Calculations on the (110) surface plane of Au2Zr (I4/mmm, tetragonal) (12.5 Å film) with optB86b-vdW (remark: doubtful: it includes the strain energy of another functional's geometry) yield a specific surface energy of 1.42 J m⁻².